{"formula": "RbK2AlSb2", "sg": "Ibam", "xc": "r²SCAN+rVV10", "mean Rb Bader volume [Å³]": 32.9, "mean K Bader volume [Å³]": 26.1, "mean Al Bader volume [Å³]": 11.6, "mean Sb Bader volume [Å³]": 63.9}